Calculated properties

Compound	Symmetry	System	Method	Work function [eV]
Hf3Ni7	P-1	(01-1) surface, no spin	r2SCAN	4.31